| formula | space group | functional | mean atomic volume [A^3/atom] |
|---|---|---|---|
| 1T-hafnium diselenide | P-3m1, No. 164 | LDA | 23 |